First-principles data

Task: estimate the RPBE result for PtAg2Se(010) (space group Cmcm, #63).
Answer: ΔE_ads(CO) at the RPBE level -0.04 eV, ΔE_ads(COOH) at the RPBE level 0.31 eV and ΔE_CO* − ΔE_COOH* calculated with RPBE -0.35 eV